Cr₂BC [Cmcm, no. 63] was studied in r2SCAN meta-GGA, where its compression modulus equals 260 GPa.
Within GGA-PBE, ScTiCu₂ [P4/mmm, no. 123] is found to have a compression modulus of 106 GPa.
Within r2SCAN meta-GGA, MgMnSe₂ [P-4m2, no. 115] is found to have a compression modulus of 51 GPa.
LaPtSi₃ [I4mm, no. 107] was studied in r2SCAN meta-GGA, where its compression modulus equals 123 GPa.
Within r2SCAN meta-GGA, RuIr2B2 [R3m] is found to have a compression modulus of 318 GPa.
Within r2SCAN meta-GGA, IrCdIn₂ [Cmcm, no. 63] is found to have a compression modulus of 96 GPa.
BaAuP [P6₃/mmc, no. 194] was studied in r2SCAN+rVV10, where its compression modulus equals 68 GPa.
Within r2SCAN meta-GGA, K₂Li₄O₃ [P4/nmm, no. 129] is found to have a compression modulus of 41 GPa.
Within r2SCAN+rVV10, Tl₃Bi₂O₄Br₃ [P4/mmm, no. 123] is found to have a compression modulus of 52 GPa.
TaReB [P-62m, no. 189] was studied in GGA-PBE, where its compression modulus equals 310 GPa.
LaMgAl [Pnma, no. 62] (non-spin-polarized) was studied in r2SCAN meta-GGA, where its compression modulus equals 48 GPa.
Within r2SCAN meta-GGA, La5OsS3Cl [Cm] (no spin) is found to have a compression modulus of 60 GPa.
Within r2SCAN meta-GGA, bridgmanite (MgSiO₃) is found to have a compression modulus of 257 GPa. Experimentally, it has a bulk modulus of 247 GPa (perovskite, single crystal, K' assumed 4, DAC single-crystal XRD).
Within r2SCAN meta-GGA, Yb₂In [Pnma, no. 62] is found to have a compression modulus of 36 GPa.
Within r2SCAN+rVV10, LiO2 [R-3m] is found to have a compression modulus of 66 GPa.
Within r2SCAN+rVV10, KAlMo2O8 [P-3m1] is found to have a compression modulus of 50 GPa.